formula; space group; theory; remark; bulk/shear modulus ratio; compressional wave velocity [km/s]; transverse wave speed c_T [km/s]; v_m [km/s]; Debye temperature θ_D [K]; minimum lattice thermal conductivity κ_min [W/m-K]
Ti3V2W(PO4)6; #146; r²SCAN+U; -; 2.27; 7.60; 4.00; 4.48; 575; 1.6
Sc3Ru3GeP2; P-62m; r²SCAN; metallic, and in good metals electrons carry most of the heat; 1.82; 6.73; 3.79; 4.22; 505; 1.3